DFT results

crystal & space group & functional & volume [Å³/atom] \\
\hline
C₂HfSi & P6̄m2 & DFT-LDA & 13 \\